DFT results

| crystal | symmetry | system | theory | remark | result |
|---|---|---|---|---|---|
| β-Si3N4(10-10) with 4.5 NH2/nm² and 4.5 NH/nm² | - | band of the wag of NH2 bonded to Hf and Si (mixed with the symmetric N-C stretch of CH3 bonded to N; one mode per cell) at the reacting site after the step N-H* + Hf(NMe2)4 → N-Hf(NMe2)3* + HNMe2, lateral cell size 1.3 nm² | r2SCAN+rVV10 | such values missed their lab check in r2SCAN+rVV10; the product may have lower forms | harmonic wavenumber 982 cm-1 |
| TiN(111) with a full layer of O on the sites of the next N layer and H on one O in three | - | band of the O-H stretch of OH bonded to three Ti (one mode per cell) at the reacting site before the step O-H* + SiMe3(NMe2) → O-SiMe3* + HNMe2, lateral cell size 0.9 nm² | DFT-PBEsol | such values missed their lab check in r2SCAN+rVV10; an idealized termination | harmonic wavenumber 3689 cm-1 |
| alpha-cristobalite SiO2 (101) surface carrying 4.9 × 10¹⁴ single silanols/cm² | - | band of the umbrella of CH3 bonded to Si (3 modes per cell) at the reacting site after the step O-H* + SiMe3(NMe2) → O-SiMe3* + HNMe2, lateral cell size 1.6 nm² | HSE06-D3(BJ) | such values missed their lab check in r2SCAN+rVV10; the product may have lower forms | harmonic wavenumber (intensity-weighted mean) 1273 cm-1 |
| a-InGaZnO4 (6.9 OH/nm²) | - | band of the Ga-O stretch of OH bonded to Ga (the higher in wavenumber of 2 such; one mode per cell) at the reacting site before the step O-ZrCl3* + H2O → O-ZrCl2(OH)* + HCl (earlier: ZrCl4 binds at O-H and loses Cl as HCl), lateral cell size 1.2 nm² | r2SCAN+rVV10 | such values missed their lab check in r2SCAN+rVV10; one small patch, and a learned potential made the glass; other bonds also changed, which the equation doesn't show | harmonic wavenumber 675 cm-1; harmonic wavenumber with D in place of H 664 cm-1 |
| hydroxylated m-HfO2(-111) with 2.3 terminal and 2.3 bridging OH groups per nm² | - | band of the bend of OH bonded to two Hf (the highest in wavenumber of 3 such; one mode per cell) at the reacting site after the step O-H* + HfBr4 → O-HfBr3* + HBr, lateral cell size 1.3 nm² | DFT-PBEsol | such values missed their lab check in r2SCAN+rVV10; the product may have lower forms | harmonic wavenumber 1155 cm-1 |
| hydroxylated h-La2O3(0001) (10.0 OH nm⁻²) | - | band of the bend of OH bonded to three La (the highest in wavenumber of 4 such; one mode per cell) at the reacting site before the step O-H* + O-HfCl3* → (O)2HfCl2* + HCl (earlier: HfCl4 binds at O-H and loses Cl as HCl), lateral cell size 1.2 nm² | rev-vdW-DF2 | such values missed their lab check in r2SCAN+rVV10; one of several forms of this termination | harmonic wavenumber 697 cm-1 |
| H-terminated Si(100)-(2×1) (one H per dimer atom) | - | band of the Si-H stretch of SiH bonded to three Si (the higher in wavenumber of 2 such; one mode per cell) at the reacting site after the step Si-H* + Hf(NEt2)4 → Si-Hf(NEt2)3* + HNEt2, lateral cell size 1.2 nm² | rev-vdW-DF2 | the product may have lower forms | harmonic wavenumber 2111 cm-1 |
| zinc-blende gallium arsenide | #216 | complex formed by a carbon-for-arsenic substitution and a missing arsenic atom, charge 0, C1 symmetry, local vibrational mode: the 2nd highest of 3 | DFT-r2SCAN | - | harmonic wavenumber 563 cm-1; harmonic wavenumber (64-site cell, one k-point) 568 cm-1; harmonic wavenumber (¹³C in place of ¹²C at the defect's C) 542 cm-1 |
| hexagonal gallium nitride | - | complex formed by a boron-for-gallium substitution and a missing gallium atom, charge 0, C1 symmetry, local vibrational mode: the 2nd highest of 6 | PBEsol at r2SCAN's lattice | the ground state's spin is unsure; may lie within the host's longitudinal optical band | harmonic wavenumber 743 cm-1 |
| theta-Al2O3 | C2/m | Hf on Al's site next to interstitial H, charge 0, Cs symmetry, local vibrational mode: the 2nd highest of 3 | DFT-r2SCAN | - | harmonic wavenumber 1478 cm-1; harmonic wavenumber (100-site cell, one k-point) 1481 cm-1; harmonic wavenumber (D in place of the defect's H) 1081 cm-1; harmonic wavenumber (¹⁸O in place of ¹⁶O at an O 2.18 Å from the defect's H) 1475 cm-1 |
| CuAu-I ordered InGaAs2 | - | complex formed by a zinc-for-gallium substitution and a hydrogen interstitial, In and Ga in alternate (001) planes (the real alloy is mostly random), charge 0, Cs symmetry, local vibrational mode: the 2nd highest of 3, a bend or wag of H across its bond to As | DFT-r2SCAN | - | harmonic wavenumber 492 cm-1; harmonic wavenumber (64-site cell, one k-point) 503 cm-1; harmonic wavenumber (D in place of the defect's H) 357 cm-1 |
| hydroxylated m-ZrO2(001) with 7.5 bridging OH/nm² | - | band of the symmetric Mo-O stretch of O bonded to Mo and two Zr (mixed with the skeletal bend at Zr bonded to seven O; skeletal bend at Zr bonded to six O; one mode per cell) at the reacting site after the step O-H* + MoO2Cl2 → O-MoO2Cl* + HCl, lateral cell size 1.1 nm² | rev-vdW-DF2 | such values missed their lab check in r2SCAN+rVV10; the product may have lower forms; less sure, as it couples to atoms that were held | harmonic wavenumber 624 cm-1 |
| zinc-blende aluminum arsenide | #216 | complex formed by a beryllium-for-aluminum substitution and an oxygen-for-arsenic substitution, charge 0, C3v symmetry, local vibrational mode: the 5th highest of 7, in a phonon gap | DFT-r2SCAN | its lab check passed, but had no case like this | harmonic wavenumber 297 cm-1 |
| bare Ru(0001) surface | - | band of the Ru-C stretch of CH3 bonded to Al and Ru (mixed with the Al-C stretch of CH3 bonded to Al and Ru; one mode per cell) at the reacting site after the step AlMe3 → AlMe2* + Me*, lateral cell size 1.0 nm² | r2SCAN+rVV10 | such values missed their lab check in r2SCAN+rVV10; the product may have lower forms | harmonic wavenumber 407 cm-1 |
| bare Rh(111) | - | band of the antisymmetric Mo-O stretch of O bonded to Mo and Rh (one mode per cell) at the reacting site after the step MoO2Cl2 → MoO2Cl* + Cl*, 1.0 nm² cell | r2SCAN+rVV10 | such values missed their lab check in r2SCAN+rVV10; the product may have lower forms | harmonic wavenumber 793 cm-1 |
| bare Mo(110) | - | band of the antisymmetric Mo-C stretch of C bonded to three Mo, O and W (the 2nd highest in wavenumber of 3 such; one mode per cell) at the reacting site after the step W(CO)6 → W(CO)5* + CO*, 1.1 nm² cell | rev-vdW-DF2 | such values missed their lab check in r2SCAN+rVV10; the product may have lower forms | harmonic wavenumber 372 cm-1 |
| tungstenite (tungsten disulfide) | #194 | complex formed by a tantalum-for-tungsten substitution and a hydrogen interstitial, 2H polytype, at the measured lattice, charge 0, C2v symmetry, local vibrational mode: the highest of 4 | DFT-HSE06 | - | harmonic wavenumber 1641 cm-1 |
| diamond-cubic germanium | - | complex formed by an aluminum substitutional and a bismuth substitutional, at the measured lattice, charge 0, C3v symmetry, local vibrational mode: the 2nd highest of 2, mainly a stretch of Bi-Al | DFT-HSE06 | - | harmonic wavenumber (64-site cell, one k-point) 310 cm-1 |